DFT results

crystal  symmetry  case  functional  remark  result
Si(110) covered with hydrogen except at the reacting site  -  band of the scissor of SiH2 bonded to C and Si (one mode per cell) at the reacting site before the step SiH2CH3* → SiH* + CH4(g) (at two bonded surface atoms (Si-SiH2CH3 and Si-H)), cell area 1.3 nm²  GGA-PBEsol  not checked against measurements  absolute IR intensity A per cell (E-field perpendicular to the surface) 0.4 km/mol
nickel monosilicide (NiSi)  Pnma  H bound to the Si vacancy, H coordination: 3 Ni, incl. E_f(V_Si) vs. elemental Si, H source: H₂ gas  r2SCAN+rVV10 on rescaled r2SCAN geometries  not checked against measurements  E_sol (no ZPE) 1.51 eV; heat of solution with the ZPE correction calculated in r2SCAN 1.53 eV
4H-SiC  P63mc  vacancy of C next to interstitial H, 4H polytype, charge +3, on the C site with 4 Si at 1.89 Å  r²SCAN  the vacancy's electrons may be shared out unevenly  Bader partial charge q on one silicon atom lying 1.9 Å from the defect center 2.60 e; ⟨q_Bader⟩ over 2 Si atoms at 2.2 Å from the defect centre 2.53 e; Bader partial charge q on one silicon atom lying 2.4 Å from the defect center 2.61 e; Bader partial charge q on one carbon atom lying 2.9 Å from the defect center -2.70 e; ⟨q_Bader⟩ over 3 C atoms at 3.0 Å from the defect centre -2.70 e; ⟨q_Bader⟩ over 3 C atoms at 3.1 Å from the defect centre -2.70 e
a-InGaZnO₄  -  O atom (neighbours Ga at 1.77 Å (which has 3 O), Ga at 1.88 Å (5 O), Zn at 2.00 Å (4 O); 3.02 Å from the defect) at an O vacancy (charge +1; the missing O was bonded to 2 Ga and 1 Zn; nearest metals Ga at 1.8 Å, Ga at 1.8 Å, Zn at 2.4 Å, Ga at 3.9 Å and In at 3.9 Å)  LAK on r2SCAN geometries  a learned potential made the glass; this form is never the stable one in HSE06  s-orbital spin population in the atom's PAW sphere 0.003 electrons; p-orbital spin population in the atom's PAW sphere 0.065 electrons
molybdenum (Mo)  Im3̄m  Cd replacing Mo at the coherent twin interface with (112) twin plane  r²SCAN  -  Q_Bader(Cd), site nearest the fault plane -0.27 e; dNN(Cd), site closest to fault plane 2.8 Å; Q_Bader(Cd), far from the fault -0.24 e; shortest interatomic distance to Cd at a site far from the fault 2.803 Å; relaxation volume at a bulk-like site far from the fault plane 3.1 Å^3
polar Pca2₁ ZrO₂ containing Gd on 6.25% of cation sites together with compensating O-site vacancies on 1.56% of O sites  -  (001) epitaxial film, +1% biaxial strain, alloy modeled by one Zr₃₀Gd₂O₆₃ SQS, polarization reversal of 32 formula units along the lowest path found without constraints  HSE06 on r2SCAN+rVV10 geometries  not checked against measurements  activation barrier for ferroelectric switching 17.0 meV per formula unit
single Hf atom on freestanding 1H-phase WSe₂ monolayer with two Se vacancies on opposite faces at nearest sites  -  at the saddle point for penetration through the sheet  r2SCAN+rVV10  -  out-of-plane distance from the centre plane of the sheet 0.22 Å; q_Bader(Hf) 1.59 e; Hirshfeld magnetic moment of Hf 0.00 Bohr magnetons; net spin moment 0 Bohr magnetons; nearest-neighbour Hf–W distance 2.47 Å; nearest-neighbour Hf–Se distance 2.48 Å
gaseous TaFCl2  -  name: dichlorofluorotantalum  ωB97M-V without VV10//ωB97X-D3(BJ)  not checked against measurements; a ground state's spin is unsure; spin-contaminated  mean static electronic polarizability ⟨α⟩ 11.0 Å^3
1.0×10²¹ cm⁻³ B-doped SiC (polytype 4H, P63mc, Si-site dopant fraction 2.08%)  -  periodic array of neutral dopants, site beside 4 C (hexagonal), at the undoped r2SCAN lattice, a competing form, moved to the site beside 4 C (quasi-cubic), site symmetry 3m  r²SCAN  not checked against measurements  E − E(preferred form, site symmetry 3m) 0.03 eV; mean nearest-neighbour distance of boron 1.763 Å; shortest B nearest-neighbor distance 1.756 Å; maximum nearest-neighbour distance of B 1.765 Å; B displacement from the substitutional site 0.02 Å
pre-reactive complex for HfI₄ + cyclo-(NHSiH₂NHSiH₂) → Hf(NHSiH₂NHSiH₂I)I₃ (gas phase)  -  singlet; second reactant: a molecular model of a silazane ring of two Si; surface modeled: silicon nitride  ωB97X-D3(BJ)  a structure keeps a stray imaginary mode  S_rel (298 K, 1 bar, separated reactants as zero) -168.7 J/(mol K)
decomposition of surface-bound CH₃CH₂CH₂C to surface-bound CH₃CH₂CHC and hydrogen adatom on Ru(0001)  -  -  RPBE//rev-vdW-DF2  not checked against measurements  reaction energy E_rxn, non-interacting separate adsorbates -0.08 eV
amorphous ternary oxide containing indium and gallium in a mole ratio of 2 to 1  -  Ga atom (bonded to 4 O; to 5 O without the defect; 2.45 Å from the defect) at interstitial H (charge -1; as H on metal; nearest metals In at 1.9 Å, Ga at 2.4 Å, In at 2.6 Å, Ga at 2.9 Å and In at 3.0 Å)  HSE06 on r2SCAN geometries  such values missed their lab check; a learned potential made the glass; usually not the lowest form at this charge  ⁷¹Ga quadrupolar coupling constant C_Q -18.6 MHz